First-principles data

PBE0-D3(BJ)//ωB97X-D3(BJ) run on gas-phase negative ion formation via e⁻ + HfF4(CO) → HfF3(CO) + F⁻ (remark: not checked against measurements) finished: thermochemical threshold energy at 0 K = 3.01 eV
PBE0-D3(BJ)//ωB97X-D3(BJ) run on the gas-phase ion-pair formation e⁻ + PH(NHMe)2 → PH(NHMe)⁻ + NHMe⁺ (rearranged) + e⁻ (remark: not checked against measurements) finished: thermochemical threshold energy at 0 K = 8.55 eV
B2GP-PLYP-D3(BJ)//ωB97X-D3(BJ) run on electron-induced heterolytic dissociation MoBr(CO)2 → MoBr(CO)⁻ + CO⁺ in the gas phase (remark: not checked against measurements; a ground state's spin is unsure) finished: thermochemical threshold energy at 0 K = 14.09 eV
CCSD(T)//ωB97X-D3(BJ) run on gas-phase DEA channel AsH2(NCO) + e⁻ → AsH2⁻ + NCO (remark: not checked against measurements) finished: thermochemical threshold energy at 0 K = 1.95 eV
r2SCAN-D4//ωB97X-D3(BJ) run on gas-phase ion-pair formation e⁻ + EtCOOH → CH3CH2CO⁺ + OH⁻ + e⁻, parent molecule: propionic acid (remark: not checked against measurements) finished: thermochemical threshold energy at 0 K = 9.77 eV
PBE0-D3(BJ)//ωB97X-D3(BJ) run on Sc(SiH3)2⁺ (rearranged structure) + SiH3⁻ ion-pair channel of electron collisions with Sc(SiH3)3 in the gas phase (remark: not checked against measurements) finished: thermochemical threshold energy at 0 K = 6.82 eV
ωB97M-V//ωB97X-D3(BJ) run on dissociative electron capture by gaseous MoSF4 to give MoF4⁻ and atomic sulfur (remark: not checked against measurements; unsure, as CCSD(T) disagrees) finished: thermochemical threshold energy at 0 K = 0.98 eV
PBE0-D3(BJ)//ωB97X-D3(BJ) run on the gas-phase dissociative ionization e⁻ + TiCl2Br → TiCl2 + Br⁺ + 2 e⁻ (remark: not checked against measurements) finished: thermochemical threshold energy at 0 K = 15.56 eV
r2SCAN-D4//ωB97X-D3(BJ) run on the gas-phase dissociative electron attachment e⁻ + MoCl4I → MoCl4⁻ + I (remark: not checked against measurements) finished: thermochemical threshold energy at 0 K = -1.66 eV
r2SCAN-D4//ωB97X-D3(BJ) run on the gas-phase ion-pair formation e⁻ + SiF4 → SiF3⁺ + F⁻ + e⁻ (remark: not checked against measurements) finished: thermochemical threshold energy at 0 K = 12.80 eV
ωB97M-V//ωB97X-D3(BJ) run on gas-phase ion-pair formation e⁻ + Si(vinyl)Cl → Si(vinyl)⁺ + Cl⁻ + e⁻ (remark: not checked against measurements) finished: thermochemical threshold energy at 0 K = 7.59 eV
r2SCAN-D4//ωB97X-D3(BJ) run on gas-phase dissociative ionization e⁻ + NbMe2 → NbMe + CH3⁺ + 2 e⁻ (remark: not checked against measurements) finished: thermochemical threshold energy at 0 K = 12.77 eV